Calculated properties

According to rev-vdW-DF2, H2 adsorbed on the Rh(111) surface precovered with 7.0 × 10^14 Cl atoms/cm² (in-plane cell area 1.01 nm²) has a H-H bond length of the adsorbed species of 0.75 Å.

At the rev-vdW-DF2 level, H2 adsorbed on the Ru(0001) surface precovered with 11.8 × 10^14 O atoms/cm² (in-plane cell area 1.02 nm²) (remark: a stray imaginary mode, so a lower structure may lie near) shows a H-H bond length of the adsorbed species of 0.75 Å.

According to rev-vdW-DF2, H2 adsorbed on Mo(110) precovered with 12.5 CO per nm² (1.12 nm² cell) has a H-H bond length of the adsorbed species of 0.75 Å.

At the rev-vdW-DF2 level, H2(ads) on hex. MoSi2(10-11) (Si-term.) shows a H-H bond length of the adsorbed species of 0.75 Å.